First-principles data

formula & symmetry & system & theory & remark & result \\
\hline
NaLa2OsO6 & P21/c & (010) surface, ending in O over O & r²SCAN & - & γ_surf 1.26 J/m^2 \\
calcium gold tin sulfide CaAu2SnS4 & I222, #23 & - & r2SCAN+rVV10 & - & exfoliation energy per unit area 24.3 meV/Å²; E_exfoliation 139 meV/atom; monolayer IP 6.67 eV \\
KTaS5 & P21/c & As on S's site, site 4e at 0.45 0.08 0.05, in the growth that favours it most & r2SCAN with HSE06 band edges & - & E_form (E_F at midgap) 1.79 eV \\
orthorhombic SnSrO3 & Pnma, #62 & point defect N_O, 8d site (0.22, 0.54, 0.72) & r2SCAN with HSE06 band edges & - & unpaired electron count at charge +1 2; unpaired electron count at charge 0 1; unpaired electron count at charge -1 0.00 \\
NaS2 & I-42d & F on S's site, site 16e at 0.03 0.25 0.3 & r2SCAN with HSE06 band edges & further charges may be stable & ZPL position for electron capture by a center of charge 0 1.44 eV; relaxation energy E_rel (electron capture, initial charge 0) 0.47 eV; ⟨ħω⟩ (e⁻ capture, initial q = 0) 42 meV; HR factor S, lower limit (e⁻ capture, charge state 0) 11.3; classical NMP barrier (e⁻ capture, initial charge state 0) 0.50 eV; luminescence band maximum for radiative capture of an electron by the defect with charge 0 0.97 eV \\
calcite-type GaBO3(10-11) surface & - & terminated by a half-occupied layer of Ga, with O beneath & r²SCAN & - & vertical relaxation of surface gallium (negative towards the centre of the slab) -0.23 Å \\
barium calcium gallium oxide BaCaGa4O8 & Imm2, #44 & point defect Li_Ca & r2SCAN with HSE06 band edges & - & PL band width W(300 K) for electron capture by the 0 state 0.84 eV \\
CuInxB1−xSe2 (x = 0.125) & I-42d, #122 & random substitutional alloy & r²SCAN & - & heat of formation -0.20 eV/atom \\